Calculated properties

[DFT-HSE06] diamond cubic Si (Fd-3m), Au on Si's site next to interstitial Na, charge -1, spin 1/2, about C1 symmetry, nucleus: Si with 4 Si at 2.33 to 2.36 Å, 5.94 Å from the atom with the most spin (remark: the isotropic part lacks core polarization): A_iso(²⁹Si) = -22.6 MHz, axial component b of the ²⁹Si hyperfine tensor (A∥ = a + 2b) = -3.55 MHz
[DFT-HSE06] 4H-SiC, vanadium substituting for Si adjacent to Ge substituting for Si, 4H polytype, charge 0, spin 1/2, on the hexagonal site of Si and the quasi-cubic site of Si, about Cs symmetry, nucleus: Si with 4 C at 1.86 to 1.89 Å, 3.09 Å from the atom with the most spin, mean of 2 alike (remark: the isotropic part lacks core polarization): A_iso(²⁹Si) = -23.5 MHz, axial component b of the ²⁹Si hyperfine tensor (A∥ = a + 2b) = -1.43 MHz
[r2SCAN on HSE06 geometries] α-quartz SiO2 (P3221), C on O's site next to S on O's site, charge +1, spin 1/2, about C1 symmetry, nucleus: Si with 3 O at 1.58 to 1.60 Å and 1 S at 2.27 Å, 3.61 Å from the atom with the most spin (remark: the isotropic part lacks core polarization): A_iso(²⁹Si) = -80.6 MHz, axial component b of the ²⁹Si hyperfine tensor (A∥ = a + 2b) = -6.09 MHz
[PBEsol on HSE06 geometries] beta-Si3N4 (P63/m, hexagonal), Si_N–C_N complex, charge -1, spin 1/2, on the N site with 3 Si at a mean 1.73 Å and the N site with 3 Si at a mean 1.73 Å, about C1 symmetry, nucleus: Si with 4 N at 1.69 to 1.73 Å, 2.99 Å from the atom with the most spin (remark: this charge is never the stable one; the isotropic part lacks core polarization): A_iso(²⁹Si) = -57.6 MHz, axial component b of the ²⁹Si hyperfine tensor (A∥ = a + 2b) = -1.88 MHz
[DFT-HSE06] Si2N2O (Cmc21, orthorhombic), point defect Ni_Si, charge +1, spin 5/2, about C1 symmetry, nucleus: Si with 1 O at 1.61 Å and 3 N at 1.71 to 1.74 Å, 3.09 Å from the atom with the most spin, mean of 2 alike (remark: the isotropic part lacks core polarization): A_iso(²⁹Si) = 5.14 MHz, axial component b of the ²⁹Si hyperfine tensor (A∥ = a + 2b) = -0.25 MHz